NaFe4In2SbO12 [Pmna] by r2SCAN+U -> E(lowest collinear) − E(spin spiral) 12.6 meV per magnetic atom, modulation period of the spiral spin structure 23 Å, canting angle from collinear alignment of the spin spiral's closest spins that rotate relative to each other 63 deg, spin-spiral twist rate q 159 ° per nm
Na₂PbTc [P4/nmm] by r2SCAN meta-GGA -> theoretical density 5.59 g/cm³, E_compound − E_competing phases 403 meV/atom, energy of cohesion 2.59 eV/atom, DOS(E_F) 0.47 per eV per atom
Hf₃P₂S₃ [P3m1] by r2SCAN+rVV10 -> theoretical density 7.05 g/cm³, E_compound − E_competing phases 44 meV/atom, energy of cohesion 6.09 eV/atom, DOS(E_F) 0.14 per eV per atom
F₆TiV [Fm3̄m] by r2SCAN meta-GGA -> highest magnetic moment on any atom 1.99 Bohr magnetons, saturation magnetic polarisation J_s 0.00 T, energy of the lowest non-ferromagnetic order relative to the ferromagnetic state -2 meV per magnetic atom
ClF₅ [Pnma] by r2SCAN meta-GGA -> formation energy from the elements -0.66 eV/atom
Ba₂NiO₅Pd [P2₁/c] by r2SCAN+U -> volume 15.4 Å³/atom
BeBPSO8 [P2] by r2SCAN meta-GGA -> magnetic moment 0.00 μ_B/atom
TcMn4Os5 [P4/mmm] by r2SCAN meta-GGA -> magnetic moment 0.00 μ_B/atom
GeO₆Ru₂ [P4̄2₁m] by r2SCAN meta-GGA -> theoretical density 6.74 g/cm³, E_compound − E_competing phases 8 meV/atom, energy of cohesion 5.12 eV/atom
B₃Ta₄ [Cm] by r2SCAN meta-GGA -> formation energy from the elements -0.72 eV/atom
MgNi₃Pd₄ [P4/mmm] by r2SCAN meta-GGA (remark: the magnetic order is undecided) -> highest magnetic moment on any atom 0.87 Bohr magnetons, saturation magnetic polarisation J_s 0.29 T, abs(P(E_F)) 59 %, energy of the lowest non-ferromagnetic order relative to the ferromagnetic state -0.1 meV per magnetic atom
CsNa₇S₂₀ [Pm], (001) facet by r2SCAN meta-GGA -> surface energy γ 0.20 J/m^2
As₂Ga₃Sb [Imm2] by r2SCAN+rVV10 -> magnetic moment 0.00 μ_B/atom
Cu3CdTc4O12 [Im-3] by r2SCAN+U -> formation energy from the elements -1.43 eV/atom
AlFe₂Sn [P3̄m1] by r2SCAN meta-GGA (remark: the magnetic order is undecided) -> magnetic moment 1.21 μ_B/atom
AuScTe₃ [P6₃/mmc] by r2SCAN+rVV10 -> theoretical density 6.69 g/cm³, E_compound − E_competing phases 301 meV/atom, energy of cohesion 3.57 eV/atom, DOS(E_F) 0.50 per eV per atom